Computed values

| Compound | System | Method | Remark | log10 of the ratio of the uptake rate on Ru(0001) to that on SiOCH at 150 °C | log10 of the ratio of the uptake rate on Ru(0001) to that on SiOCH at 250 °C | log10 of the ratio of the uptake rate on Ru(0001) to that on SiOCH at 350 °C |
|---|---|---|---|---|---|---|
| bare Ru(0001) versus methylated amorphous SiO2 (a model of SiOCH), with 2.8 Si-CH3 and 1.4 OH per nm² | initial uptake of bis(cyclopentadienyl)ruthenium after the inhibitor (dimethylamino)trimethylsilane (100 Pa; a full layer wherever it stays), precursor at 10 Pa | transition-state theory on optB88-vdW//r²SCAN+rVV10 (no better than guessing on published processes) | r2SCAN+rVV10 missed its lab check on sticking probabilities; first steps on ideal surfaces, not a film's selectivity; one patch of a glass that a learned potential made; the slab may have a lower form; this approach missed its lab check on selectivity; uptake on Ru(0001) may be too high | 22.4 | 17.2 | 13.8 |